First-principles data

MoSbO5 (P-1, #2) | r2SCAN+rVV10 | crystal density: 5.67 g/cm3 | formation energy ΔE_cp relative to the most competing phases: 29 meV atom⁻¹ | cohesion energy: 5.13 eV/atom
ReFeNi2 (P-1, #2) | r²SCAN | calculated energy band gap: 0.00 eV